Crystal & Symmetry & System & Method & Remark & Result \\
\hline
Ir (iridium) & Fm3̄m & triangular Ir island of 10 atoms on the (111) surface, no reconstruction, monatomic height, on regular lattice sites, (6×6) surface cell, bounded by A-type steps with square microfacets & DFT (PBEsol) & - & work function 5.2 eV \\
gas-phase dissociative electron attachment e⁻ + ZrF4(NCMe) → ZrF3(NCMe) + F⁻ & - & NCMe: acetonitrile & r2SCAN-D4//ωB97X-D3(BJ) & not checked against measurements & thermochemical threshold energy at 0 K 2.87 eV \\
SiHCl₃ on rutile-phase SnO₂(110) bearing 4.7 singly coordinated OH and 4.7 bridging OH per nm² & - & molecular adsorption, coverage 0.78 nm⁻² & r2SCAN+rVV10 & not checked against measurements; depends on the slab's thickness & adsorption energy (negative if bound) -0.48 eV \\
amorphous Ga-Zn oxide (Ga:Zn = 2:1) & - & O atom (neighbours Ga at 1.83 Å (which has 4 O), Zn at 1.89 Å (3 O), Zn at 2.06 Å (4 O); 3.32 Å from the defect) at an O vacancy (charge 0; the missing O was bonded to 2 Ga and 1 Zn; nearest metals Ga at 1.2 Å, Ga at 1.5 Å, Zn at 2.7 Å, Ga at 3.5 Å and Zn at 3.6 Å) & r2SCAN with half a core hole & such values missed their lab check; a learned potential made the glass; includes a lasting rearrangement of the glass & shift of the onset of the O K-edge absorption (relative to the same atom without the defect) -0.05 eV; shift of the centroid of the O K-edge absorption (relative to the same atom without the defect) -0.03 eV \\
wurtzite gallium(III) nitride & P6₃mc & N–Ge defect pair (Nᵢ–Ge_Ga), charge +1, spin 1/2, about C1 symmetry, nucleus: N with 1 N at 1.33 Å and 2 Ga at 1.89 to 1.90 Å, part of the defect and with the most spin & DD-PBE0 on HSE06 geometries & - & isotropic ¹⁴N hyperfine coupling a 18.0 MHz; axial ¹⁴N hyperfine coupling b (A∥ = a + 2b) 27.0 MHz; quadrupole coupling eQVzz/h of ¹⁴N -4.05 MHz; net spin on the atom (in its Voronoi cell) 0.500 electrons \\
reaction Rh(acac)(cod)* → Rh(cyclo[CH2CH2CHCHCH2CHCHCH])(acac)* + H* on Rh(211) precovered with 11.2 B per nm² & - & 1.78 nm² cell, acac: acetylacetonate, cod: 1,5-cyclooctadiene & rev-vdW-DF2 & this method missed its lab check on clean surfaces' barriers; the barrier may be far too high, as the path may not begin at the reactant's lowest pose; the clean surface was searched harder than the layer; it binds differently on the clean surface & energy of the transition state less that on the clean surface, both relative to the gas 0.98 eV \\
a single Sb adatom at an A step (with a square microfacet) of Re(0001) & - & - & transition-state theory on PBEsol with r2SCAN+rVV10's prefactor & the same calculation in r2SCAN+rVV10 missed its lab check on barriers & rate per path of hopping along the step's foot (25 °C) 0.014 s⁻¹; rate per path of hopping along the step's foot (100 °C) 11 s⁻¹; rate per path of hopping along the step's foot (250 °C) 22000 s⁻¹; rate per path of hopping along the step's foot (400 °C) 1.5e+06 s⁻¹ \\
one Ir atom on free-standing graphene with a six-atom hole (one ring) whose 6 rim atoms are replaced by O & - & - & RPBE on r2SCAN+rVV10 geometries & the same calculation in r2SCAN+rVV10 missed its lab check & energy relative to the free atom (at the transition state for passing through) 0.13 eV; energy relative to an adatom on the pristine sheet (at the transition state for passing through) 0.78 eV \\
Pb2ZrTiO6 & R3m & Pd on Ti's site & HSE06 hybrid DFT & - & distance from the Pd atom to its nearest neighbour, O (charge -4) 2.01 Å; displacement of the Pd atom from the lattice site (charge -4) 1.16 Å \\
amorphous gallium-zinc oxide (1:1 Ga:Zn) & - & O atom (of a hydroxyl; neighbours Ga at 1.98 Å (which has 5 O), Zn at 2.08 Å (5 O), Zn at 2.25 Å (5 O); H at 0.983 Å; 0.98 Å from the defect) at interstitial H (charge +1; as a hydroxyl; nearest metals Zn at 2.5 Å, Ga at 2.5 Å, Zn at 2.5 Å, Zn at 2.6 Å and Ga at 2.8 Å) & HSE06 on r2SCAN geometries & such values missed their lab check; a learned potential made the glass; includes a lasting rearrangement of the glass & quadrupole coupling C_Q of ¹⁷O -5.19 MHz; field-gradient asymmetry η 0.66 \\
amorphous indium-zinc oxide (2:1 In:Zn) & - & O atom (bonded to 1 In and 2 Zn; to 2 In and 2 Zn without the defect; 3.45 Å from the defect) at an O vacancy with one H 3.7 Å away (charge -1; as H on metal; the missing O was bonded to 1 In and 2 Zn; the metals nearest to the vacant site are Zn at 1.7 Å, In at 1.8 Å, Zn at 1.8 Å, Zn at 3.0 Å and In at 3.4 Å) & r2SCAN meta-GGA & not checked against measurements; a learned potential made the glass; it may ionize in a larger cell; metals trap two of the electrons, and in HSE06 such forms are almost never as stable as charge +1; without the cell's charged background, about 0.2 eV higher per unit of positive charge; with the core hole its sign may differ & initial-state O 1s binding-energy shift (relative to its element's mean in the defect-free film) -0.36 eV; initial-state O 1s binding-energy shift (relative to the same atom without the defect) -0.13 eV \\
HCHO(ads) → CH₂(ads) + O(ads) on Ru(0001) at a PF₃ precoverage of 2.9 nm⁻² & - & surface cell area 1.02 nm² & r2SCAN+rVV10//rev-vdW-DF2 & the same calculation in rev-vdW-DF2 missed its lab check on clean surfaces' barriers & activation barrier from the adsorbed reactant 0.93 eV; reverse activation barrier from the separately adsorbed products 2.12 eV; energy of the transition state less that on the clean surface, both relative to the gas 0.01 eV \\
C interstitial near the nitrided SiO₂/4H-SiC interface on the polar (0001) and (000-1) faces & - & 0.6 Å into the amorphous SiO2 from interface 2, the C face, (000-1), of 4H-SiC against nitrided SiO2, bonded to 1 N + 1 O + 1 Si at charge +2, bonded to 1 N + 1 O + 2 Si at charge -2, Fermi level at the VBM of 4H-SiC, against graphite & HISS & one site in one model; includes a wider rearrangement of the stack; not checked against measurements & formation energy (charge 0) 2.66 eV; formation energy (charge -1) 5.90 eV; formation energy (charge -2) 10.16 eV \\
MoN (molybdenum mononitride) & Pnma & Cl hopping between interstitial positions, Cl on a N site with the N atom pushed out at rest, highest saddle for 3D diffusion, Cl coordinated by 4 Mo and 5 N, host Mo and N displaced from lattice sites & r2SCAN meta-GGA & - & vibrational energy ħω of Cl in the fixed host (lower of two modes across the path) 42 meV; vibrational energy ħω of Cl in the fixed host (higher of two modes across the path) 56 meV \\
clean m-ZrO₂(1̄11) & - & reaction InMe3 → InMe2* + Me* (dissociative adsorption), 1.33 nm² supercell & r2SCAN+rVV10 & not checked against measurements & adsorption energy before reaction (negative if bound) -1.49 eV; reaction energy (from the separated reactants to the product) -1.26 eV; reaction energy (from the separated reactants to the product, at the best site found) -1.33 eV \\
MgO & Fm-3m & Ti on Mg's site next to a vacancy of O, charge 0, spin 1, about C4v symmetry, nucleus: Mg with 5 O at 2.09 to 2.11 Å, 4.08 Å from the atom with the most spin & DD-PBE0 on HSE06 geometries & - & quadrupole coupling eQVzz/h of ²⁵Mg 1.59 MHz; net spin on the atom (in its Voronoi cell) -0.035 electrons \\
4H-SiC & P63mc & As on Si's site next to Cl on C's site, 4H polytype, charge +1, spin 1/2, on the hexagonal site of C and the hexagonal site of Si, about Cs symmetry, nucleus: Cl with 3 Si at 2.20 to 2.45 Å, part of the defect, 2.45 Å from the atom with the most spin & r2SCAN on HSE06 geometries & the isotropic part lacks core polarization; in a test radical the isotropic part was over 25% off the all-electron value & isotropic ³⁵Cl hyperfine coupling a 68.4 MHz; axial ³⁵Cl hyperfine coupling b (A∥ = a + 2b) 2.04 MHz \\
tetragonal strontium titanium oxide & - & H–Al defect pair (Hᵢ–Al_Ti), charge 0, atom: Al with 6 O at 1.86 to 1.95 Å, part of the defect & r2SCAN ΔSCF & such values missed their lab check, which had only other elements & core-level Al 2p binding-energy shift (relative to Al on Ti's site at charge -1) 0.08 eV; initial-state part of the Al 2p shift (relative to Al on Ti's site at charge -1) 0.05 eV; final-state (screening) part of the Al 2p shift (relative to Al on Ti's site at charge -1) 0.03 eV \\
gas-phase abstraction Rh(EtCp)(chd) + Br → Rh(cyclo[C(CHCH3)CHCHCHCH])(chd) + HBr & - & chd: 1,3-cyclohexadiene & PBE0-D3(BJ)//ωB97X-D3(BJ) & the same calculation in ωB97M-V missed its lab check on transition metals' reaction enthalpies & reaction enthalpy at 298 K -2.9 kJ/mol \\
clean AlN(10-10) & - & reaction AlCl3(g) → AlCl2* + Cl* (dissociative adsorption; AlCl2 goes to the N atom and Cl to the Al atom) at two top atoms that face each other across a trough (bare Al and bare N), 1.23 nm² cell & HSE06-D3(BJ)//r2SCAN+rVV10 & its k-points omit Γ, so the gap may be too wide & calculated gap of the thin slab with its surface states (before the step) 4.17 eV; highest occupied level of the slab (before the step, relative to vacuum) -6.33 eV; lowest unoccupied level of the slab (before the step, relative to vacuum) -2.16 eV; calculated gap of the thin slab with its surface states (at the transition state) 3.79 eV; calculated gap of the thin slab with its surface states (with the products adsorbed) 3.79 eV \\
gaseous CaF2 & - & name: calcium difluoride & G0W0@ωB97X-D3(BJ)//ωB97X-D3(BJ) & not checked against measurements & binding energy of occupied level 2 (counted from the highest, with levels of like energy grouped) 12.8 eV; binding energy of occupied level 3 (counted from the highest, with levels of like energy grouped) 13.5 eV; binding energy of occupied level 4 (counted from the highest, with levels of like energy grouped) 33.6 eV \\
Ni2Al3 & P-3m1 & Be on Al's site, the lowest of the inequivalent sites, rich limits set by the pure elements or spontaneous vacancies, ignoring other compounds & r2SCAN meta-GGA & not checked against measurements & solution energy (Ni-rich, Be from bulk Be) -0.07 eV; solution energy (Al-rich, Be from bulk Be) 0.99 eV \\
interstitial O near the interface of monoclinic HfO2(001) on amorphous SiO2 & - & 2.2 Å into the monoclinic HfO2 from interface 1, bonded to 2 Hf + 1 O at charge +2, bonded to 2 Hf + 1 Si at charge -2 & TASK & one site in one model; the defect moves or rebonds away from this site; not converged with the cell's size; its depth differs with its charge; the same calculation in HSE06 missed its lab check & effective correlation energy U (charge +1) 0.80 eV; effective correlation energy U (charge 0) -0.68 eV; effective correlation energy U (charge -1) 0.16 eV \\
Hf₀.₅Zr₀.₅O₂:(Al,Cl) in the polar Pca2₁ phase, 6.25% cation-site Al and 3.12% anion-site Cl & - & cell and ions relaxed to zero stress, single Hf₁₅Zr₁₅Al₂O₆₂Cl₂ SQS cell, single-domain state, 1 along the long axis, 3 along P measured from the fluorite phase & DFT (PBEsol) & not checked against measurements & elastic constant C44 81 GPa; elastic constant C55 62 GPa; elastic constant C66 104 GPa \\